Task: estimate the r2SCAN+rVV10 result for MgLuRbSe3 (Cmcm, orthorhombic).
Answer: n-type DOS effective mass 0.65 m_0, NC (300 K) 1.3e+19 cm⁻³, energy separation between the two lowest conduction bands 0.32 eV, mh* 1.0 m_0, valence band DOS mass 1.6 m_0 and effective density of states in the valence band at 300 K 5.1e+19 cm⁻³